DFT (PBEsol) predicts that Pd<sub>3</sub>Sb<sub>4</sub> [C2/m, monoclinic] (at 7.5 GPa) has a cell volume per atom of 20 Å³ per atom.
DFT (r2SCAN) gives NbTaO<sub>5</sub> [Pm, monoclinic] (at 10 GPa) a cell volume per atom of 12 Å³ per atom.